Simulation summary

We ran r²SCAN on HSE06 geometries on a missing O atom neighboring a Ti atom occupying a Hf lattice site in monoclinic HfO2 (charge -2, spin 1, on the O site with 4 Hf at a mean 2.20 Å, about C1 symmetry, nucleus: Hf with 7 O at 2.08 to 2.27 Å, 3.39 Å from the atom with the most spin) (remark: hardly checked against measurements for such a metal; the isotropic part lacks core polarization) and found that its isotropic ¹⁷⁷Hf hyperfine coupling a is 4.85 MHz and its axial ¹⁷⁷Hf hyperfine coupling b (A∥ = a + 2b) is -0.13 MHz.